Task: estimate the r²SCAN result for MgPd14Bi in P4/mmm.
Answer: volume 15.5 Å³/atom

Task: estimate the r²SCAN result for Ti₃CrNa₄S₈ in R3m.
Answer: electron density of states mass 1.3 m_e, effective density of conduction states at 300 K 3.7e+19 per cm³, distance to the next conduction band of its spin 0.52 eV, distance to the conduction bottom of the other spin 0.13 eV, hole mass 3.0 m_e and hole density of states mass 6.7 m_e

Q: What does r2SCAN shifted to the HSE06 gap + SOC give for YPbNaCl₆ in P3̄1c?
A: The onset of direct absorption at 1 per μm is 4.28 eV, the calculated onset above band gap is 0.08 eV, the onset of direct absorption at 10 per μm is 4.52 eV, the direct absorption at 589 nm is 0.00 per μm and the efficiency of an ideal solar cell 0.5 μm thick by direct absorption is 0.0 %.

Task: estimate the r²SCAN result for NpPbK₂O₆ in Fm3̄m.
Answer: formation energy -2.19 eV/atom

Task: estimate the r²SCAN result for TlTh₂ in I4/mcm.
Answer: nearest neighbours (Tl–Tl) 3.09 Å and nearest neighbours (Th–Tl) 3.34 Å

Task: estimate the r2SCAN+U+rVV10 result for O₂Mn₂F₉ in C2/c.
Answer: gap slope with pressure 57.3 meV/GPa, calculated gap slope with log volume -1.74 eV, calculated least direct gap slope with log volume -1.74 eV, log moment slope with log volume 0.06 and hydrostatic bulk modulus 30.4 GPa

Q: What does r2SCAN+rVV10 give for C₁₃H₂₃N₃O₃ in P1?
A: The mean Bader charge (C) is 0.46 e, the mean Bader charge (H) is 0.07 e, the mean Bader charge (O) is -1.26 e and the mean Bader charge (N) is -1.30 e.

Task: estimate the r²SCAN result for Sn₂AuRh₂ in P4/mbm.
Answer: colour CIELAB (L*) 74, colour CIELAB (a*) -4, colour CIELAB (b*) 3 and colour CIELAB (C*) 5